DFT results

* Cr2BaO4 in Pmmn, temperature: 300: Boltzmann equation in PET-OMat, on a structure that the potential relaxed and DFT didn't (remark: without scattering by spins) average lattice thermal conductivity at 300 K from the Boltzmann transport equation with a machine-learned potential 12.92 W/m-K, lattice contribution to the thermal conductivity at 300 K, maximum over all directions (Boltzmann transport, machine-learnt potential) 16.98 W/m-K, κ_L along the lowest-κ direction at 300 K (MLIP, BTE) 5.31 W/m-K, highest-to-lowest directional ratio of lattice thermal conductivity κ_l at 300 K obtained by solving the BTE with a machine learning potential (MLP) 3.20, isotopically pure mean κ_L at 300 K (MLIP, BTE) 13.19 W/m-K, κ_L along a at 300 K (MLIP, BTE) 16.49 W/m-K
* Al6Cu3Co in P3m1: r²SCAN r2SCAN square-wire resistivity ρ (w = 8 nm, T = 300 K, any SOC correction included) 18.9 micro-ohm cm, r2SCAN Drude scattering time τ of electrons at 300 K, including any SOC correction 31.7 fs, phonon-limited resistivity at 77 K from the Ziman formula (r2SCAN, including any spin-orbit correction) 0.60 micro-ohm cm, Drude plasma frequency from r2SCAN, SOC-corrected where applicable 4.90 eV, phonon-limited TCR at 300 K 0.404 % per K, resistivity along the most resistive direction divided by that along the least resistive (r²SCAN, any spin-orbit correction included) 3.96
* SrSi6N8 in Imm2, temperature: 300, mass of: Sr, mass: 226.0: Boltzmann equation in r2SCAN, with Sr's mass set to 226 directionally averaged κ_L at 300 K from the r2SCAN phonon BTE with one element's mass altered 14.28 W/m-K, orientationally averaged lattice thermal conductivity κ_l at 300 K with monoisotopic elements and mass substitution on one species (Peierls–Boltzmann equation, r2SCAN) 14.60 W/m-K, mean fractional linewidth ⟨Γ/ω⟩ at T = 300 K from the phonon BTE (r2SCAN, one element assigned a different mass) 0.67 %, share of κ_lat due to interband phonon tunnelling at 300 K (r2SCAN, Boltzmann equation, mass substitution on one element) 2.46 %, four-phonon contribution to the total scattering rate of heat-carrying phonons at 300 K with one element's mass modified (BTE, r2SCAN) 9.2 %, phonon mean free path at 50% cumulative lattice thermal conductivity at 300 K (BTE, r2SCAN, one element's mass changed) 20.9 nm
* CdZn3Te4 in P-43m: r2SCAN+rVV10 total magnetic moment per atom 0.0 Bohr magnetons per atom
* Zn2SiO4 in I-42d: r2SCAN+rVV10 r2SCAN Boltzmann-transport lattice thermal conductivity κ_l along the best-conducting direction at 300 K 10.63 W/m-K
* Al2GeSe in I-42d: r2SCAN+rVV10 calculated direct band gap 1.68 eV
* Co2Dy3Ge4 in C2/m: r²SCAN crystal density 8.87 g/cm³, E_hull (compound itself excluded from the hull) 12 meV per atom, density of states at the Fermi level 0.46 per eV per atom
* Bi4Mg5Dy in P-3m1: r²SCAN bulk modulus B 43 GPa